Task: estimate the PET-OMAD-S (machine-learned potential) result for rhombohedral Mg2SeTe [R-3m].
Answer: Debye temperature from elastic constants 319.5 K

Task: estimate the PBEsol result for Heusler Rh2LiSi.
Answer: near-Fermi-level density of states (DOS, window half-width ≈ 0.2 eV) 0.236 states/eV per atom and ⟨v_F⟩ 9.092 10⁵ m/s

Q: What does PET-MAD-S 1.6 (machine-learned potential) give for trigonal InHgTlCl6 [P312]?
A: The lowest Γ-point phonon frequency excluding acoustic modes (imaginary reported as negative) is 24.66 cm^-1.

Q: What does PET-MAD-S 1.6 (machine-learned potential) give for cubic PdAu4La [F-43m]?
A: The bulk elastic modulus is 116 GPa.

Q: What does PET-OMAD-S (machine-learned potential) give for rhombohedral Sn6CSi3 [R3m]?
A: The V/N is 24.1 Å³/atom.

Task: estimate the PBEsol result for tetragonal InPt2Mg [P4/mmm].
Answer: ρ 13.34 g/cm3, mean nearest-neighbour (NN) spacing 2.782 Å, unit-cell edge length a 3.353 Å, unit-cell parameter c 5.863 Å and average nearest-neighbor distance at the 10-coordinate Mg site 2.807 Å

Q: What does MACE-MPA-0 (machine-learned potential) give for tetragonal Zn3Pd2Sc [P4mm]?
A: The elastic modulus C44 is 41.50 GPa and the Hill-averaged Poisson ratio is 0.370.

Task: estimate the r2SCAN result for orthorhombic Al3BP3N [Pmm2].
Answer: enthalpy of formation -0.50 eV/atom